{"compound": "AlTiNa2Te4", "space_group": "#164", "system": "2:2 superlattice", "method": "MACE-MPA-0 (machine-learned potential)", "volume per atom [Å³ per atom]": 27}
{"compound": "Sn3Ni2", "space_group": "#164", "method": "HSE06", "heat of formation [eV atom⁻¹]": -0.1}